the gas-phase dissociative electron attachment e⁻ + ZnMe(OSiH3) → Zn(OSiH3) + CH3⁻ was studied in r2SCAN-D4//ωB97X-D3(BJ) (remark: not checked against measurements), where its thermochemical threshold energy at 0 K equals 3.21 eV.
the gas-phase dissociative ionization e⁻ + SnCl2(py) → SnCl(py) + Cl⁺ + 2 e⁻ (py: pyridine) was studied in r2SCAN-D4//ωB97X-D3(BJ) (remark: not checked against measurements), where its thermochemical threshold energy at 0 K equals 17.05 eV.
the gas-phase dissociative ionization e⁻ + BH(OiPr) → BH⁺ + OiPr + 2 e⁻ was studied in r2SCAN-D4//ωB97X-D3(BJ) (remark: not checked against measurements), where its thermochemical threshold energy at 0 K equals 14.84 eV.
Within PBE0-D3(BJ)//ωB97X-D3(BJ), the electron-impact fragmentation of SeOF gas into the cation SeO⁺ and the atomic anion F⁻ (remark: not checked against measurements) is found to have a thermochemical threshold energy at 0 K of 10.28 eV.
the gas-phase DEA channel SnH(NH$_2$)$_2$ + e⁻ → SnH(NH$_2$) + NH$_2$⁻ was studied in CCSD(T)//ωB97X-D3(BJ) (remark: not checked against measurements), where its thermochemical threshold energy at 0 K equals 0.82 eV.
dissociative electron attachment to gas-phase AuCl(PF$_3$) yielding Au(PF$_3$)⁻ + Cl was studied in PBE0-D3(BJ)//ωB97X-D3(BJ) (remark: not checked against measurements), where its thermochemical threshold energy at 0 K equals 2.46 eV.
Within PBE0-D3(BJ)//ωB97X-D3(BJ), the gas-phase electron-impact dissociative ionization HfOF$_2$ + e⁻ → O⁺ + HfF$_2$ + 2e⁻ (remark: not checked against measurements; the spin-orbit correction may lower a closed shell slightly too much) is found to have a thermochemical threshold energy at 0 K of 20.69 eV.
Within B2GP-PLYP-D3(BJ)//ωB97X-D3(BJ), the Al(AsH3) + Cl⁺ + 2e⁻ channel in the electron ionization of gas-phase AlCl(AsH3) (remark: not checked against measurements) is found to have a thermochemical threshold energy at 0 K of 17.91 eV.